Calculated properties

r²SCAN ΔSCF predicts that an O atom (neighbours Ga at 1.85 Å (which has 4 O), Zn at 1.87 Å (3 O), Zn at 1.95 Å (4 O); 3.82 Å from the defect) at an O vacancy holding one H (charge +1; as H on metal; the missing O was bonded to 2 In and 1 Zn; nearest metals In at 2.0 Å, In at 2.2 Å, Zn at 2.6 Å, Ga at 3.4 Å and Ga at 3.6 Å) in amorphous InGaZnO4 (remark: not checked against measurements; a learned potential made the glass; includes a lasting rearrangement of the glass; without the cell's charged background, about 0.2 eV higher per unit of positive charge) has an O 1s binding energy relative to the average for oxygen in the defect-free film of 0.66 eV.